Computed values

When ordered Y3Au2Al0.5Ga0.5 (space group Cmmm) is calculated with HSE (remark: doubtful: it includes the strain energy of another functional's geometry), the ΔE vs. I4/mmm order is -1.797 meV atom⁻¹.
We ran HSE on BiCa4Te2Br (space group P2) and found that its ΔE vs. I4/mmm order is 9.199 meV atom⁻¹.
We ran DFT-LDA on Sn2CdPbSe4 (space group Cccm) (remark: doubtful: it includes the strain energy of another functional's geometry) and found that its ΔE vs. I4/mmm order is 7.157 meV atom⁻¹.
When Rh2CoFe5 (space group P4/mmm) is calculated with vdW-DF2 (remark: doubtful: it includes the strain energy of another functional's geometry), the ΔE vs. I4/mmm order is -6.672 meV atom⁻¹.
When NbW2Al (space group P4/mmm) (P4/mmm order with 67% unlike pairs) is calculated with HSE12s (remark: doubtful: it includes the strain energy of another functional's geometry), the ΔE vs. I4/mmm order is -95.73 meV atom⁻¹.
When Sc4SiSe2S (space group Pmmm) is calculated with HISS+SOC (remark: doubtful: it includes the strain energy of another functional's geometry), the ΔE vs. I4/mmm order is 20.61 meV atom⁻¹.
When CdSn2S3 (space group I4/mmm) (I4mm configuration) is calculated with MACE-MPA-0 (machine-learned potential), the ΔE vs. I4/mmm order is 0.000 meV atom⁻¹.
When Zr4PtIn2Ga (space group P4mm) is calculated with PET-MAD-S 1.6 (machine-learned potential), the ΔE vs. I4/mmm order is -13.23 meV atom⁻¹.
We ran HSE12s on CuPd3Mg4 (space group Cmcm) (remark: doubtful: it includes the strain energy of another functional's geometry) and found that its ΔE vs. I4/mmm order is -0.065 meV atom⁻¹.